DFT results

HSE06 gives Cs2KCo3Se6 (cesium potassium cobalt selenide) [#12] a maximum phonon frequency at Γ (simulation cell) of 289.5 cm^-1 and a ΔE_mix vs. R-3m KCoSe2 and R-3m CsCoSe2 of 9.211 meV/atom.

r2SCAN gives Sc2RuZn2 intermetallic [#139] (remark: without LO-TO splitting) an ω_max(Γ) of 312 cm^-1.

r2SCAN+rVV10 predicts that Co4Ti3Ni intermetallic [#229] has a calculated E_g of 0.0 eV.

r2SCAN+D3(BJ)-ATM gives bismuthinite (Bi2S3) [Pnma] (+1.5% biaxial strain in the (100) plane, other dimensions held) a strain energy E_s of 3.407 meV/atom and an average in-plane stress (tensile positive) of 1.424 GPa.

GW (G0W0@HSE06) predicts that CaMg2AsSb [P3m1] has a calculated E_g of 2.0 eV.

PET-MAD-S 1.6 (machine-learned potential) predicts that Ag2Tl2S3Se [C2] (remark: without LO-TO splitting) has an ω_max(Γ) of 280 cm^-1.

SevenNet-l3i5 (machine-learned potential) gives TiNbCu4Al2 intermetallic [#25] a Hill-averaged shear modulus G_H of 48.21 GPa, a Young's modulus (Voigt–Reuss–Hill average) of 129.6 GPa, a Poisson's ratio from the Hill-averaged bulk and shear moduli of 0.344, a polycrystalline longitudinal sound velocity of 5.559 km/s, a S-wave velocity of the polycrystalline material of 2.711 km/s and an elastic Debye temperature θ_D of 374.4 K.

PBEsol predicts that KRbAl2O4 [I-4] has a cell volume per atom of 15 Å3/atom.